DFT results

Q: What does TASK give for an O vacancy with added F near the interface of SiO2 on the polar faces of 4H-SiC (model 3) (0.8 Å into the amorphous SiO2 from interface 1, the Si face, (0001), of 4H-SiC against SiO2) (remark: one site in one model; the passivant doesn't stay bonded at the defect; the same calculation in HSE06 missed its lab check)?
A: The transition level above valence band of 4H-SiC (0/-1) is 2.00 eV.